Task: estimate the r2SCAN result for MgHg<sub>2</sub>TeO<sub>6</sub> in C2/m, monoclinic.
Answer: magnetic moment per atom 0.00 μB/atom